Computed values

* Li2CdSiS2Se2 [C2]: DFT (LDA) volume 20.9 Å³/atom
* bcc sulfur(VI) fluoride [No. 229], at 2 GPa: HSE06+D3 (remark: doubtful: two programs disagree under rev-vdW-DF2) change in volume -10.51 %